## a Si dangling bond (backed by two Si and one O) with added H near the interface of HfSiO4 on Si(001), 0.6 Å into the Si from interface 2, the lower (001) face of Si against HfSiO4
HSE06 results
remark: one site in one model; a lower structure may be missing; this method missed its lab check
H binding energy for a Fermi level at the top of the Si valence band, measured from interstitial H lying 7.9 Å into the Si (positive means bound): 1.72 eV
binding energy Eb vs. H_i located 7.9 Å into the Si (EF at mid-gap of Si, positive = bound): 2.66 eV
binding energy relative to interstitial H at a depth of 7.9 Å in the Si (positive if bound) with the Fermi level at the Si conduction band minimum: 2.53 eV

## Si vacancy–H complex near the HfO2/Si(001) interface, 3.1 Å into the silicon from its upper (001) interface with HfO2 (interface 1)
HSE06 results
remark: one site in one model; not checked against measurements
binding energy relative to interstitial H at a depth of 7.9 Å in the Si (positive if bound) with the Fermi level at the Si conduction band minimum: 1.95 eV